{"compound": "MgZrIrIn", "space_group": "F-43m", "system": "-3% uniaxial strain along [110]", "method": "PBEsol", "energy relative to the unstrained structure [meV atom⁻¹]": 6.490, "tension-positive uniaxial stress [GPa]": -3.795}
{"compound": "monoclinic BaMgB2O5", "space_group": "C2, #5", "system": "ε_biax = -1% in the (100) plane", "method": "r2SCAN", "energy relative to the unstrained structure [meV atom⁻¹]": 0.942, "average of the two in-plane principal stresses (tension taken as positive) [GPa]": -1.163}
{"compound": "HfGe2", "space_group": "Cmcm", "system": "-4.5% biaxial strain in the (010) plane", "method": "MACE-MPA-0 (machine-learned potential)", "energy relative to the unstrained structure [meV atom⁻¹]": 68.67, "average of the two in-plane principal stresses (tension taken as positive) [GPa]": -15.13}
{"compound": "wurtzite AlN", "space_group": "P63mc", "system": "-1.2% biaxial strain in the (10-10) plane", "method": "PBEsol", "energy relative to the unstrained structure [meV atom⁻¹]": 3.860, "average of the two in-plane principal stresses (tension taken as positive) [GPa]": -4.848}